First-principles data

1. tetragonal Cu2PuSi2 (No. 139): DFT (LDA) (remark: not the ground state) density of states within about 0.2 eV of the Fermi energy 1.772 states/eV per atom, spin polarization near the Fermi level 84.74 %, maximum local spin moment 4.726 Bohr magnetons
2. trigonal ordered TiMoS2.5Se1.5 (No. 156): rev-vdW-DF2 density of states within about 0.4 eV of the Fermi energy 0.301 states/eV per atom
3. tetragonal AlCu4Au5 (No. 123), V_Cu⁰ center (next to 8 Au and 6 Cu), 40-atom cell: r²SCAN+SOC density of states within about 0.4 eV of the Fermi energy 0.281 states/eV per atom
4. orthorhombic HfO2(100) surface (No. 60), 9.8 Å film: r²SCAN+D3(BJ) valence band maximum below the vacuum level 7.67 eV
5. monoclinic CaSb2O4 (No. 12): SevenNet-l3i5 (machine-learned potential) (remark: doubtful: it relaxed to a cell whose proportions differ from the given one's by over 8%) formation enthalpy -1.79 eV/atom
6. Mo2RhNi (Pmmm), (110) surface, 8.8 Å film: DFT-PBEsol vacuum work function 5.02 eV
7. monoclinic Bi2SnPd6 (No. 8), As_Sn center, 1 in 4: DFT-PBEsol density of states within about 0.4 eV of the Fermi energy 0.395 states/eV per atom
8. cubic RhLaSi (No. 198), Ga_Si center, 1 in 8: vdW-DF2 density of states within about 0.4 eV of the Fermi energy 0.553 states/eV per atom
9. Ca3Pd2Au7 (C2/m): DFT-PBEsol (remark: doubtful: it relaxed to a cell whose proportions differ from the given one's by over 8%; without LO-TO splitting) highest Γ-point phonon frequency 215 cm^-1
10. orthorhombic MgBaSi(010) surface (No. 62), 4.8 Å film: MACE-MPA-0 (machine-learned potential) surface formation energy 0.48 J/m^2
11. tetragonal ZnRh5Sc2B2 (No. 127), Rh_Zn⁰ center, 40-atom cell: BEEF-vdW density of states within about 0.4 eV of the Fermi energy 0.487 states/eV per atom
12. monoclinic Al4Cu3Ag2Ti (No. 8): DFT-HSE06 theoretical band gap 0.00 eV
13. tetragonal Ba2Ca2SbBiS(100) surface (No. 107), 7.8 Å film: DFT-PBEsol surface formation energy 0.70 J/m^2
14. Ti5Ge2Si (Fmmm), As substituting for Si, 1 in 4: DFT-HSE06 substitution energy -0.95 eV
15. orthorhombic SnMgO2 (No. 40), N_O center (next to 1 Mg and 3 Sn), 1 in 16: revTPSS total spin magnetic moment of the cell 1 Bohr magnetons, maximum local spin moment 0.196 Bohr magnetons
16. NbW3Se7Te (P3m1), neutral Se vacancy (site 4 of 7), 48-atom cell: r²SCAN+rVV10 average outward movement of the atoms coordinating the defect site 0.190 Å, maximum host-atom displacement 0.315 Å
17. tetragonal Ga2Zn2Sc(100) surface (No. 139), 7.8 Å film: DFT (LDA) (remark: doubtful: it includes the strain energy of another functional's geometry) surface formation energy 1.53 J/m^2
18. tetragonal WHf2Si2(101) surface (No. 127), 13.0 Å film: DFT-r2SCAN density of states within about 0.2 eV of the Fermi energy 0.420 states/eV per atom
19. orthorhombic GaZn3Cu(100) surface (No. 63), 6.4 Å film: DFT-HSE06 (remark: doubtful) density of states within about 0.2 eV of the Fermi energy 0.329 states/eV per atom
20. Cu2ZrTeS2 (C2/m): PET-OMAD-S (machine-learned potential) volume 19.7 Å³ per atom
21. TaWReS6 (Cm), sheet, 3 layers: r²SCAN+D3(BJ) (remark: doubtful) valence band maximum below the vacuum level 5.30 eV
22. monoclinic VTiO4(010) surface (No. 11), 3.7 Å film: PBEsol+DMFT theoretical band gap 0.00 eV
23. orthorhombic MoW2Ta (No. 44): DFT-HSE06 density of states within about 0.4 eV of the Fermi energy 0.330 states/eV per atom
24. tetragonal Ga2In2Mg (No. 127): DFT-PBEsol min. optical phonon freq. at Γ (imag. as negative) 38.10 cm^-1